{"compound": "unfunctionalized NiAl(110)", "system": "ordered monolayer of the carboxylic acid C7HF5O2 (R-COOH → RCOO* + ½ H2, R = pentafluorophenyl)", "method": "r²SCAN+rVV10 on rev-vdW-DF2 geometries", "remark": "this kind of calculation missed its lab check", "surface coverage that minimizes the energy per molecule (out of 2.89, 3.46 and 4.33) [molecules/nm²]": 4.33}
{"compound": "adsorbate-free Nb(110) surface", "system": "ordered monolayer of the amine C4H11N (R-NH2 → RNH2*, R = butyl)", "method": "BEEF-vdW on rev-vdW-DF2 geometries", "remark": "this kind of calculation missed its lab check", "surface coverage that minimizes the energy per molecule (out of 3.72, 4.34 and 5.21) [molecules/nm²]": 4.34}
{"compound": "bare SnO2(110) in the rutile structure", "system": "ordered monolayer of the amine C18H39N (R-NH2 → RNH2*, R = octadecyl)", "method": "r²SCAN+rVV10 on rev-vdW-DF2 geometries", "remark": "this kind of calculation missed its lab check; sensitive to the slab's thickness; at one density or more, not every molecule is bonded to the surface", "surface coverage that minimizes the energy per molecule (out of 2.33, 3.11 and 4.66) [molecules/nm²]": 2.33}
{"compound": "adsorbate-free Ag(111) surface", "system": "ordered monolayer of the carboxylic acid C12H24O3 (R-COOH → RCOO* + ½ H2, R = 11-hydroxyundecyl)", "method": "rev-vdW-DF2", "remark": "this kind of calculation missed its lab check", "surface coverage that minimizes the energy per molecule (out of 3.97, 4.63 and 5.56) [molecules/nm²]": 5.56}
{"compound": "bare wurtzite ZnO(10-10)", "system": "ordered monolayer of the alcohol C4H10O (R-OH → RO* + H*, R = butyl, H* on a surface anion)", "method": "BEEF-vdW on rev-vdW-DF2 geometries", "remark": "this kind of calculation missed its lab check; at one density or more, protons moved, so the layer isn't quite the equation's product", "surface coverage that minimizes the energy per molecule (out of 2.98, 3.98 and 4.47) [molecules/nm²]": 3.98}
{"compound": "bare GaN(10-10)", "system": "ordered monolayer of the phosphonic acid C4H11O3P (R-PO(OH)2 → RPO3H* + H*, R = butyl, H* on a surface anion)", "method": "rev-vdW-DF2", "remark": "this kind of calculation missed its lab check; at one density or more, protons moved, so the layer isn't quite the equation's product", "surface coverage that minimizes the energy per molecule (out of 2.43, 3.04 and 4.06) [molecules/nm²]": 3.04}
{"compound": "unfunctionalized RuAl(110)", "system": "ordered monolayer of the phosphonic acid C11H25O3P (R-PO(OH)2 → RPO3H* + ½ H2, R = undecyl)", "method": "r²SCAN+rVV10 on rev-vdW-DF2 geometries", "remark": "this kind of calculation missed its lab check; r2SCAN+rVV10's magnetism here may be an artefact", "surface density that minimises the energy per molecule, of the two values 3.19 and 3.99 [molecules/nm²]": 3.19}
{"compound": "adsorbate-free Cu(100) surface", "system": "ordered monolayer of the phosphonic acid C6H2F5O3P (R-PO(OH)2 → RPO3H* + ½ H2, R = pentafluorophenyl)", "method": "r²SCAN+rVV10 on rev-vdW-DF2 geometries", "remark": "this kind of calculation missed its lab check", "surface coverage that minimizes the energy per molecule (out of 2.63, 3.16 and 3.94) [molecules/nm²]": 3.94}